Computed values

| formula | symmetry | case | functional | result | lab value |
|---|---|---|---|---|---|
| InCu$_{3}$ | P6$_{3}$/mmc, No. 194 | - | DFT-r2SCAN | net spin moment 0.0 μB per atom | - |
| ScNbFe4 | F-43m | - | DFT-r2SCAN | E$_{f}$ -0.1 eV per atom | - |
| orthorhombic CoTe2 | Pnnm | - | DFT-r2SCAN | shear elastic modulus 45 GPa; elastic modulus 113 GPa | - |
| hexagonal Al$_{2}$BaO$_{4}$ | P6$_{3}$, No. 173 | - | DFT-r2SCAN | E$_{f}$ -3.3 eV per atom | Al2BaO4 (hexagonal, P63): formation enthalpy -2324.2 kJ/mol (298 K) |
| NiTeO$_{3}$ | Pnma, No. 62 | - | HSEsol | computed E$_{g}$ (direct) 3.75 eV; theoretical density 6.95 g/cm³; E$_{compound}$ − E$_{competing}$ phases 41 meV/atom | - |
| AuAgO$_{2}$ | P2$_{1}$/c, No. 14 | - | DFT-r2SCAN | E$_{f}$ -0.2 eV per atom | - |
| Pb$_{3}$GeTe$_{4}$ | Pm$\bar{3}$m, No. 221 | - | DFT-HSE06 | computed E$_{gap}$ 0.6 eV | - |
| MnMgGe | P4/nmm, No. 129 | - | DFT-r2SCAN | E$_{f}$ -0.3 eV per atom | - |
| Ba3La4O9 | R3 | - | DFT-r2SCAN | theoretical density 5.83 g/cm³; E$_{compound}$ − E$_{competing}$ phases 55 meV/atom; crystal binding energy relative to isolated atoms 6.26 eV per atom | - |
| CaLiSb | Pnma, No. 62 | - | DFT-r2SCAN | bulk modulus K 38 GPa | - |
| Na$_{2}$Te$_{4}$O$_{9}$ | P$\bar{1}$, No. 2 | - | diffusion Monte Carlo on cohesion (with LDA's fixed nodes) | cohesive energy E$_{coh}$ from diffusion quantum Monte Carlo 3.63 eV per atom | - |
| Fe5Ni4 | I4/mmm | - | DFT-r2SCAN | shear elastic modulus 66 GPa; elastic modulus 177 GPa | - |
| AlNb$_{4}$C$_{2}$ | Cmcm, No. 63 | - | DFT-r2SCAN | computed E$_{gap}$ 0.0 eV | - |
| ScTi2N3 | P-3m1 | double counting: following, bands: r2scan, kelvin: 600 | r2SCAN+DMFT at 600 K | minimum of the magnetic-ion character at the VBM and at the CBM (DMFT, 0 if gapless or if the gap is set by a wide band) 0.00 % | - |
| α-LaB$_{3}$O$_{6}$ | - | - | DFT-r2SCAN | E$_{f}$ -3.0 eV per atom | - |
| CsPOS$_{2}$ | Pnna, No. 52 | - | r2SCAN+rVV10 | theoretical density 3.10 g/cm³; E$_{compound}$ − E$_{competing}$ phases 24 meV/atom; crystal binding energy relative to isolated atoms 4.04 eV per atom | - |